First-principles data

surface-hydroxylated (-111)-oriented monoclinic HfO2 carrying 2.3 terminally bound and 2.3 bridged OH per nm², reaction C4H9S* + H* → BuSH at a full inhibitor layer of butanethiol (bound by BuSH + OH* → C4H9S* + H2O; 3.8 per nm²), slab cell with a surface area of 1.31 nm² by transition-state theory on r2SCAN+rVV10 (remark: this method missed its lab check on layers' densities and losses; the saddle may be that of another motion) => forward activation energy from the Arrhenius equation at 250 °C 0.84 eV, log10 A_fwd (pre-exponential in s⁻¹, T = 250 °C) 13.2, 250 °C rate constant in the forward direction, as log10(k/s⁻¹) 5.1, log10 of the reverse rate constant in s⁻¹ at 250 °C 10.7
amorphous SiO2 film surface with an areal OH density of 4.1/nm², reaction O-H* + Y(MeCp)3 → O-Y(MeCp)2* + MeCpH (Y(MeCp)3 = tris(methylcyclopentadienyl)yttrium), cell footprint 1.45 nm², gas pressure set to 10 Pa by transition-state theory on optB88-vdW//r2SCAN+rVV10 (remark: r2SCAN+rVV10 missed its lab check on sticking probabilities; one patch of a glass that a learned potential made; the slab has a lower form) => log10 of the net turnover frequency in s⁻¹ at 150 °C, neglecting competing reactions 4.2, log10 of the net turnover frequency in s⁻¹ at 250 °C, neglecting competing reactions 4.1, log10 of the net turnover frequency in s⁻¹ at 350 °C, neglecting competing reactions 4.1, log10 of the net turnover frequency in s⁻¹ at 450 °C, neglecting competing reactions 4.0
bare W(110) surface, Mo(C6H6)2 adsorbed on a full inhibitor layer of aniline (bound by aniline → C6H6N* + ½ H2; 2.7 per nm²), slab cell with a surface area of 1.48 nm² by optB88-vdW//r2SCAN+rVV10 (remark: not checked against measurements; a structure isn't fully relaxed) => molecular adsorption energy (negative if bound) -0.89 eV
NH-functionalized TiN(111) with all sites of the next N plane taken by NH, reaction N-H* + MoOCl4 → N-MoCl4(OH)*, slab cell with a surface area of 0.93 nm² by rev-vdW-DF2//r2SCAN+rVV10 (remark: r2SCAN+rVV10 missed its lab check on barriers; crowded by its periodic images; the adsorbed molecule is an ion) => activation energy Ea referenced to the adsorbed state 1.53 eV
bare Cu(111) surface, (1-ethyl-1,4-cyclohexadiene)(ethylbenzene)ruthenium adsorbed on a full inhibitor layer of aniline (bound by aniline → C6H6N* + ½ H2; 5.4 per nm²), less one molecule per cell,, slab cell with a surface area of 1.48 nm² by rev-vdW-DF2//r2SCAN+rVV10 (remark: not checked against measurements) => molecular adsorption energy (negative if bound) -0.61 eV
bare Ru(10-10), inhibitor layer of (dimethylamino)trimethylsilane (bound by SiMe3(NMe2) → SiC5H14N* + ½ H2), 0.92 nm² cell by RPBE//r2SCAN+rVV10 (remark: r2SCAN+rVV10 missed its lab check on layers' densities and losses; its electronic state is in doubt) => reaction energy per molecule for raising the grafting density from 0 to 1.1 nm⁻² 0.55 eV